Computed values

Calculations on Ca2Ag6Sn (C2/m) with DFT (r2SCAN) yield a states at the Fermi level per eV per atom of its element (Ca 3d) of 0.35, a states at the Fermi level per eV per atom of its element (Ag 4d) of 0.031, a states at the Fermi level per eV per atom of its element (Sn 5s) of 0.036 and a states at the Fermi level per eV per atom of its element (Sn 5p) of 0.35.

With DFT (r2SCAN), we obtain for Mg3Zn2Ga4 (C2/m) a states at the Fermi level per eV per atom of its element (Zn 3d) of 0.009, a states at the Fermi level per eV per atom of its element (Ga 4s) of 0.074 and a states at the Fermi level per eV per atom of its element (Ga 4p) of 0.28.

With DFT (r2SCAN), we obtain for RaCr5Se8 (C2/m) a states at the Fermi level per eV per atom of its element (Ra 6d) of 0.10, a states at the Fermi level per eV per atom of its element (Cr 3d) of 0.53 and a states at the Fermi level per eV per atom of its element (Se 4p) of 0.18.

Calculations on SrCu2P4 (Fddd) with DFT (r2SCAN) yield a states at the Fermi level per eV per atom of its element (Sr 4d) of 0.082, a states at the Fermi level per eV per atom of its element (Cu 3d) of 0.054 and a states at the Fermi level per eV per atom of its element (P 3p) of 0.13.